DFT results

ordered Sn0.5Ge0.5 in Imm2 (+1.2% [010] uniaxial strain) was studied in revPBE, where its electronic DOS in a window of about ±0.2 eV centered on the Fermi energy equals 0.101 states/eV per atom, its energy difference ΔE with respect to the unstrained lattice equals 1.170 meV atom⁻¹ and its uniaxial stress (tension positive) equals 0.807 GPa.

MoW2C2Si in Amm2 was studied in DFT-LDA, where its electronic DOS in a window of about ±0.2 eV centered on the Fermi energy equals 0.417 states/eV per atom.

Ir7Pt in Cmmm (+1.2% biaxial strain in the (010) plane) was studied in r²SCAN, where its electronic DOS in a window of about ±0.2 eV centered on the Fermi energy equals 1.010 states/eV per atom, its energy difference ΔE with respect to the unstrained lattice equals 7.773 meV atom⁻¹ and its average in-plane stress (tensile positive) equals 7.033 GPa.

Sn4Cu2AuCo in P2/m ((001)-plane biaxial strain: -2%) was studied in SCAN, where its electronic DOS in a window of about ±0.2 eV centered on the Fermi energy equals 0.445 states/eV per atom.

WTaN2 in Pmm2 ((100)-plane biaxial strain: -1.5%) was studied in r²SCAN, where its electronic DOS in a window of about ±0.2 eV centered on the Fermi energy equals 0.380 states/eV per atom and its avg. Fermi velocity v_F equals 5.426 10⁵ m/s.

ordered W0.5Mo0.5GeSi in Cm ((010)-plane biaxial strain: -1.2%) was studied in optB88-vdW, where its electronic DOS in a window of about ±0.2 eV centered on the Fermi energy equals 0.126 states/eV per atom.

Within GGA-PBE, NbW2Mo in P2/m (+2% biaxial strain in the (001) plane, other dimensions held) is found to have an electronic DOS in a window of about ±0.2 eV centered on the Fermi energy of 0.436 states/eV per atom, an avg. Fermi velocity v_F of 7.230 10⁵ m/s, an energy difference ΔE with respect to the unstrained lattice of 23.55 meV atom⁻¹ and an average in-plane stress (tensile positive) of 10.90 GPa.

molybdenum was studied in r²SCAN, where its electronic DOS in a window of about ±0.2 eV centered on the Fermi energy equals 0.567 states/eV per atom, its avg. Fermi velocity v_F equals 8.382 10⁵ m/s, its Voigt–Reuss–Hill shear modulus equals 125.7 GPa, its E_VRH equals 326.9 GPa, its elastic constant C11 equals 491.8 GPa and its elastic constant C12 equals 163.1 GPa. As measured, it has a shear modulus of 126 GPa (bcc), a Young's modulus of 324 GPa (wire), a C11 of 463.7 GPa (bcc, 298 K) and a C12 of 176 GPa (single crystal, 293 K, ultrasonic).

Within optB88-vdW, tantalum carbide in P-6m2 (same cell size and shape as TaN) is found to have an electronic DOS in a window of about ±0.2 eV centered on the Fermi energy of 0.743 states/eV per atom and an avg. Fermi velocity v_F of 4.065 10⁵ m/s.

Within GGA-PBEsol, ZrMo3N4 in P-3m1 (at 3 GPa) is found to have an electronic DOS in a window of about ±0.2 eV centered on the Fermi energy of 0.376 states/eV per atom.

Hf4CN in I-4m2 ((001)-plane biaxial strain: -2.25%) was studied in r²SCAN, where its electronic DOS in a window of about ±0.2 eV centered on the Fermi energy equals 0.325 states/eV per atom.

Within DFT-LDA, CuPb2CdO4 in Pmm2 (under 6 GPa pressure) is found to have an electronic DOS in a window of about ±0.2 eV centered on the Fermi energy of 0.342 states/eV per atom and a maximum atom-resolved spin moment of 0.000 μ_B.

SrBaPCl in P4/mmm was studied in r²SCAN, where its electronic DOS in a window of about ±0.2 eV centered on the Fermi energy equals 0.058 states/eV per atom, its Voigt–Reuss–Hill shear modulus equals 24.43 GPa, its E_VRH equals 60.74 GPa, its elastic constant C11 equals 70.82 GPa, its elastic constant C12 equals 32.31 GPa and its elastic constant C13 equals 9.63 GPa.

NiCoPtSi6 in I4mm (under 6 GPa pressure) was studied in optB88-vdW, where its electronic DOS in a window of about ±0.2 eV centered on the Fermi energy equals 0.135 states/eV per atom.

Within GGA-PBE, Al2CoIr in P4/mmm is found to have an electronic DOS in a window of about ±0.2 eV centered on the Fermi energy of 0.274 states/eV per atom, an avg. Fermi velocity v_F of 4.651 10⁵ m/s, a spin polarisation near the Fermi level of 29.25 % and a maximum atom-resolved spin moment of 0.364 μ_B.

Within GGA-PBEsol, WTiSi2 in Pmc21 (+0.75% uniaxial strain along [010]) is found to have an electronic DOS in a window of about ±0.2 eV centered on the Fermi energy of 0.700 states/eV per atom, an energy difference ΔE with respect to the unstrained lattice of 0.866 meV atom⁻¹ and a uniaxial stress (tension positive) of 2.714 GPa.

Within RPBE, ordered Hf0.5Ti0.5N in P4/mmm is found to have an electronic DOS in a window of about ±0.2 eV centered on the Fermi energy of 0.427 states/eV per atom and an avg. Fermi velocity v_F of 7.157 10⁵ m/s.

Within LDA (VWN), MoNbN2Br2 in P-6m2 is found to have an electronic DOS in a window of about ±0.2 eV centered on the Fermi energy of 0.879 states/eV per atom.

CaCu5-type Cu5Sr was studied in r²SCAN, where its electronic DOS in a window of about ±0.2 eV centered on the Fermi energy equals 0.461 states/eV per atom.

Within r²SCAN, selenium in Pm-3m (under 1 GPa pressure) is found to have an electronic DOS in a window of about ±0.2 eV centered on the Fermi energy of 0.468 states/eV per atom, an avg. Fermi velocity v_F of 16.50 10⁵ m/s and a H − H(C2/m) of 20.02 meV atom⁻¹.

B2 TiRu in Pm-3m was studied in LDA+SOC, where its electronic DOS in a window of about ±0.2 eV centered on the Fermi energy equals 0.262 states/eV per atom and its avg. Fermi velocity v_F equals 7.094 10⁵ m/s.

Within WC, B2NSb in R3m is found to have an electronic DOS in a window of about ±0.2 eV centered on the Fermi energy of 0.199 states/eV per atom and an avg. Fermi velocity v_F of 4.595 10⁵ m/s.

Within revTPSS, Hf4C3N in Pm-3m ((001)-plane biaxial strain: +2.4%) is found to have an electronic DOS in a window of about ±0.2 eV centered on the Fermi energy of 0.182 states/eV per atom.

Within GGA-PBEsol, Sn4InPdAu2 in P2/m ((001)-plane biaxial strain: +1.5%) is found to have an electronic DOS in a window of about ±0.2 eV centered on the Fermi energy of 0.422 states/eV per atom, an energy difference ΔE with respect to the unstrained lattice of 2.359 meV atom⁻¹ and an average in-plane stress (tensile positive) of 1.162 GPa.